Computed values

4H-silicon carbide in P63mc, no. 186, (O_C + Vac_C) complex, on the hexagonal site of C and the quasi-cubic site of C, net spin 1 μB at charge +3 and 0 μB at charge +2 | hybrid DFT (HSE06) (remark: one charge is never the lowest (negative U); the pair isn't bound at some charges; such values missed their lab check) | full width at half maximum of the emission band at 0 K for electron capture at charge +3 0.42 eV